First-principles data

We ran r²SCAN on VPd8Zn2 in C2/m and found that its minimum palladium–zinc bond distance d$_{min}$ is 2.60 Å and its minimum vanadium–palladium bond distance d$_{min}$ is 2.64 Å.